DFT-HSE06 gives NaNi2(SeO4)2(OH)·H2O (space group Cm) a calculated band gap of 4.69 eV.
r²SCAN+rVV10 gives BaSbI (space group Cmcm) an absorption of a small sphere in water (400 to 700 nm) of 34 μm²/μm³ and an absorption of a small sphere in water (700 to 1350 nm) of 5.8 μm²/μm³.
DFT-r2SCAN gives CeP7 (space group P21/c) a mean Bader basin volume (Ce) of 21.2 Å³ and a mean Bader basin volume (P) of 20.1 Å³.
DFT-HSE06 gives double perovskite Ba2HoSbO6 (remark: 4f levels left out) a calculated band gap of 5.61 eV.
r²SCAN + SOC gives Ti2NbMo (space group F-43m) a spin magnetisation of 0.37 T.
DFT-r2SCAN predicts that YSc2MgPt2 (space group P-3m1) has an interband ε2 (3 eV) of 9.0 and an interband ε2 (5 eV) of 7.7.
r²SCAN + SOC gives hafnium oxide (space group Pmn21) a valence spin splitting of 0.00 meV and a conduction spin splitting of 150 meV.
DFT-r2SCAN predicts that Li8HfO6 (space group R-3) has a distance to the next valence band of 0.00 eV.